We ran r²SCAN+rVV10 on the reaction Cl* + H* → HCl(g) (recombinative desorption) at neighbouring atoms of two dimers in one row (Ge-Cl and Ge-H) on otherwise H-covered Ge(001)-2×1 (2.56 nm² cell) and found that its ZPE contribution to the reaction energy, taken to the separated products is -0.06 eV.

We ran r²SCAN+rVV10 on the reaction O-Hf(C5H5)(NMe2)2* + OH → O-Hf(C5H5)(NMe2)(OH)* + NMe2 (ligand's substitution by a radical; following O-H* + HfCp(NMe2)3 → O-Hf(C5H5)(NMe2)2* + HNMe2; the grafted Hf is bonded to one O of the surface) on hydroxylated α-cristobalite SiO2(101) with 4.9 single silanols per nm² (1.63 nm² cell) and found that its zero-point correction to ΔE_rxn, from the separated reactants to the separated products is 0.00 eV.

We ran r²SCAN+rVV10 on the reaction BH3(g) → BH2* + H* (dissociative adsorption) at the two atoms of one dimer (bare Si and bare Si) on otherwise H-saturated Si(001)(2×1) (2.36 nm² cell) and found that its ΔZPE of reaction (separated reactants → product) is 0.07 eV.

When the reaction Cl* + H* → HCl(g) (recombinative desorption) at two neighbouring rebonded atoms at a step's foot (Si-Cl and Ge-H) on otherwise clean Si(001)-(2×1) with rebonded SB step edges (4.73 nm² cell) is calculated with r²SCAN+rVV10 (remark: a structure isn't fully relaxed; the steps were kept buckled, though a level form with spins is lower in some methods), the ZPE contribution to the reaction energy, taken to the separated products is -0.08 eV.

When the etch step HCl(g) → Cl (on 1 Ga) + H (on 1 O) (HCl splitting its H-Cl bond, starting over Zn and O) on amorphous InGaZnO4 with a surface OH concentration of 6.9 × 10¹⁴ cm⁻² (1.16 nm² cell) is calculated with r²SCAN+rVV10 (remark: one patch of a glass that a learned potential made; the surface is metastable, as it has a lower form), the ΔZPE of reaction (separated reactants → product) is 0.17 eV.

We ran r²SCAN+rVV10 on the etch step *NH + HBr(g) → Br (on 1 Si) + *NH-H (HBr splitting its H-Br bond; once the site has reacted with 1 HBr) on bare (10-10) surface of β-Si3N4 (1.32 nm² cell) (remark: other bonds change too) and found that its ΔZPE of reaction, from isolated reactants to product is 0.16 eV.

When the etch step HBr(g) → Br (on 2 Zr) + H (on 1 O) (HBr splitting its H-Br bond, starting over Zr and O) on monoclinic ZrO2 (001) surface without adsorbates (1.07 nm² cell) is calculated with r²SCAN+rVV10 (remark: the surface is metastable, as it has a lower form), the ΔZPE of reaction, from isolated reactants to product is 0.15 eV.

We ran r²SCAN+rVV10 on the etch step *MoO2Cl + *Cl → MoO2Cl2(g) (the Mo is an adatom, and takes Cl from the terrace) on Mo(110) with a terrace Cl density of 5.4 per nm² (1.12 nm² cell) (remark: the initial surface has a lower form) and found that its ΔE_ZPE for the reaction to the separated products is 0.01 eV.